| Formula | Method | Remark | Reaction barrier measured from the adsorbed reactant [eV] |
|---|---|---|---|
| breakdown of CC(O)CHC(CF3)O already adsorbed on ruthenium (0001) into CHC(CF3)O* and CCO* | optB88-vdW//rev-vdW-DF2 | the same calculation in rev-vdW-DF2 missed its lab check | 0.54 |